Simulation summary

PbB2ZrS5O (P1) by r2SCAN => V/N 20 A^3/atom
HfPd2Al (P63/mmc) by PBEsol => resistivity ρ at 300 K 21 μΩ-cm
MnRu2Bi (Fm-3m) by HSE06 => magnetization M 1.1 μB per atom
HfInN2 (P4/mmm) by PBEsol => electronic DOS in a window of about ±0.4 eV centered on the Fermi energy 0.277 states/eV per atom, Γ-point frequency of the computational cell's topmost phonon branch 493.7 cm⁻¹, mixing energy relative to HfN and InN in the Fm-3m structure 196.6 meV per atom
V2Nb3N5 (P-6m2) by HSE06 => calculated VBM–CBM gap 0.0 eV
In3Al2GaP6 (C2/m) by HSE06 => electronic DOS in a window of about ±0.4 eV centered on the Fermi energy 0.368 states/eV per atom, Γ-point frequency of the computational cell's topmost phonon branch 293.5 cm⁻¹
GaAlIn3BAs6 (Cm) by evGW0@r2SCAN => calculated VBM–CBM gap 0.7 eV
LiGaTe2 (R-3m) by r2SCAN => phonon-limited basal-plane resistivity at 300 K 234.1 μΩ-cm, phonon-limited resistivity along the c axis at 300 K 822.7 μΩ-cm, λe-ph 1.375, mean free path of electrons at 300 K 1.755 nm